Calculated properties

With ωB97M-V//ωB97X-D3(BJ), we obtain for gaseous MoBr(CO)4 (name: bromotetracarbonylmolybdenum) (remark: a ground state's spin is unsure) a change in the cation's energy on relaxing from the neutral's geometry of -0.45 eV.
With r2SCAN+rVV10, we obtain for O-doped wurtzite AlN with O on 6.25% of anion sites and charge-compensating vacancies on 2.08% of cation sites ((0001) film at +1% biaxial strain, Al47N45O3 cell, single domain) (remark: not checked against measurements) a piezoelectric constant e33 of 1.67 C/m², a piezoelectric constant e31 of -0.60 C/m², a piezoelectric constant e15 of -0.26 C/m² and a piezoelectric constant e31,f of a clamped film of -1.12 C/m².
With ωB97M-V/C-PCM//B3LYP-D4, we obtain for the aqueous cleavage of the Si-H bond of Si(BH3⁻)(SiH3)(OH)-H (a cluster model of silicon with boron) by HF (3 further explicit waters, etchant at 1 mol/L, associative path) (remark: this method missed its lab check) a Gibbs energy barrier at 25 °C (largest rise from the reactants or any minimum reached first) of 122.7 kJ/mol and a log10 of the Eyring rate per bond in s⁻¹ (25 °C, 1 mol/L of etchant) of -8.7.
Calculations on the gas-phase ligand exchange Pt(MeCp)(CH3)3 + SiH3N(CH3)2 → Pt(N(CH3)2)(MeCp)(CH3)2 + SiH3CH3 with transition-state theory with Eckart tunneling on r2SCAN-D4//ωB97X-D3(BJ) (remark: not checked against measurements) yield a log10 of the rate constant in cm³ molecule⁻¹ s⁻¹ (100 °C, high-pressure limit) of -41.7, a log10 of the rate constant in cm³ molecule⁻¹ s⁻¹ (200 °C, high-pressure limit) of -36.6, a log10 of the rate constant in cm³ molecule⁻¹ s⁻¹ (300 °C, high-pressure limit) of -33.2 and a log10 of the rate constant in cm³ molecule⁻¹ s⁻¹ (400 °C, high-pressure limit) of -30.8.
Calculations on aqueous [Te(OH)6] (octahedral, singlet) with B3LYP-D4/C-PCM with no outer waters yield a shortest bond length from Te to hydroxide of 1.961 Å and a longest bond length from Te to hydroxide of 1.979 Å.
With r2SCAN+rVV10, we obtain for a surface Al atom (bonded to 7 Al, and to O of the adsorbate; 0.3 Å above the adsorbate-free surface's top heavy atom) beside intact adsorbed MoO2Cl2 on uncovered (111) face of aluminum (coverage 0.91 per nm²) (remark: partly dissociated, with a bond stretched by over 18%; at best metastable, as a reacted form is lower) a shortest bond length Al-Al of 2.75 Å, a longest bond length Al-Al of 3.01 Å and a bond length Al-O (to the adsorbate) of 1.79 Å.
With r2SCAN on HSE06 geometries, we obtain for Ru at an interstitial site in baddeleyite-type HfO2 (charge -1, spin 1/2, about C1 symmetry, nucleus: O with 3 Hf at 2.03 to 2.12 Å, 2.85 Å from the atom with the most spin) (remark: this charge is never the stable one; in a test radical the isotropic part was over 25% off the all-electron value) an isotropic ¹⁷O hyperfine coupling a of -19.7 MHz and an axial ¹⁷O hyperfine coupling b (A∥ = a + 2b) of -6.48 MHz.
With PBEsol on HSE06 geometries, we obtain for N on O's site in rutile SnO2 in P42/mnm (charge +3, spin 1, about C1 symmetry, nucleus: Sn with 4 O at 1.92 to 2.07 Å and 1 N at 2.22 Å, 2.22 Å from the atom with the most spin) (remark: this charge is never the stable one; the isotropic part lacks core polarization) an isotropic ¹¹⁹Sn hyperfine coupling a of -278 MHz and an axial ¹¹⁹Sn hyperfine coupling b (A∥ = a + 2b) of -21.9 MHz.
Calculations on polar orthorhombic (Pca21) ZrO2 with Mg on 3.12% of the cation sites and compensating vacancies on 1.56% of the O sites ((111) film at 0% biaxial strain, one quasi-random Zr31MgO63 cell, uniform polarization reversal with oxygen crossing the cation planes, through Pbcm) with r2SCAN+rVV10 yield a volume per cation site (at the transition state) of 33.38 Å³ and a calculated band gap (at the transition state) of 3.8 eV.
Calculations on interstitial H in amorphous In-Ga-Zn oxide (In:Ga:Zn = 2:3:1) (174-atom sample no. 5, Fermi level at the conduction band minimum, against ½H2) with r²SCAN (remark: a learned potential made the glass; not checked against measurements; includes a lasting rearrangement of the glass) yield a formation energy at the most stable site (charge -1, as a hydroxyl beside two trapped electrons) of 0.63 eV.
Calculations on a Cl atom (in Cl2Si; bonded to Si) of reacted SiHCl3 (split into Cl2Si (on Co), H (on Co) and Cl (on Co)) on bare Co(0001) (coverage 1.19 per nm²) with RPBE ΔSCF on r2SCAN+rVV10 geometries (remark: not checked against measurements; other products may be lower) yield a core-level Cl 2p3/2 binding-energy shift (relative to Cl bonded to Si in gaseous SiHCl3, after adding the adsorbate-free surface's work function) of -2.80 eV.
With CCSD(T)//ωB97X-D3(BJ), we obtain for the gas-phase dissociative ionization e⁻ + SiMe2(NEt2) → SiMe2 + NEt2⁺ (rearranged) + 2 e⁻ (remark: not checked against measurements) a thermochemical threshold energy at 0 K of 8.01 eV.
With ωB97X-D3(BJ), we obtain for gaseous ScMe3⁻ (doublet, anion of: trimethylscandium) a zero-point energy of 2.694 eV.
With harmonic transition-state theory on r2SCAN+rVV10//rev-vdW-DF2, we obtain for CH3CHCH2N(CH3)CH3(a) → CH3CHCHN(CH3)CH3(a) + H(a) on NiSi(111)-Ni/Si (remark: the same calculation in rev-vdW-DF2 missed its lab check on barriers; the barrier may be too low, as DFT didn't follow the whole path) a log10 of the forward rate constant in s⁻¹ (200 °C) of 1.7, a log10 of the forward rate constant in s⁻¹ (300 °C) of 4.0, a log10 of the forward rate constant in s⁻¹ (400 °C) of 5.6 and a log10 of the backward rate constant in s⁻¹ (300 °C, per site at unit coverages) of 1.2.
With r²SCAN, we obtain for an interstitial Ir atom in OSG (SiCOH) with two methyl groups per three Si atoms (charge 0, mean over cells' lowest sites) (remark: this method missed its lab check; the glass is a bond-switching model) a distance from Ir to its nearest atom of 1.79 Å.
Calculations on K on Ga's site in zinc-blende GaAs in F-43m with HSE (remark: a charge may not be stable; unreliable, as a larger cell changes the relaxation energy greatly) yield a mean phonon energy (hole capture at charge -2) of 15 meV.